DFT results

When the vacancy–O complex (V_C–O_C) in 4H-silicon carbide (P6_3mc) (4H polytype, charge -1, spin 1/2, on the hexagonal site of C and the quasi-cubic site of C, about Cs symmetry, nucleus: C with 4 Si at 1.86 to 1.93 Å, 3.91 Å from the atom with the most spin) is calculated with r²SCAN on HSE06 geometries (remark: in a test radical the isotropic part was over 25% off the all-electron value), the ¹³C isotropic hyperfine parameter a_iso is 14.5 MHz and the ¹³C anisotropic hyperfine parameter b (A∥ = a + 2b) is -0.15 MHz.